Calculated properties

Compound  Symmetry  System  Method  Remark  Result
HfZrO4  Cmmm  Ce on Hf's site  DD-RSH-CAM  this charge state isn't settled  shortest Ce–O bond length, q = -1 2.28 angstrom; Ce off-site displacement, q = -1 0.00 angstrom; shortest Ce–O bond length, q = -2 2.22 angstrom; Ce off-site displacement, q = -2 0.06 angstrom
YAG (Y3Al5O12)  -  Ce_Al defect, 16a site, CN = 6 (O), d_avg = 1.92 Å  DD-RSH-CAM  -  shortest Ce–O bond length, q = +1 2.17 angstrom; Ce off-site displacement, q = +1 0.00 angstrom; shortest Ce–O bond length, q = 0 2.27 angstrom; Ce off-site displacement, q = 0 0.00 angstrom; shortest Ce–O bond length, q = -1 2.27 angstrom; Ce off-site displacement, q = -1 0.08 angstrom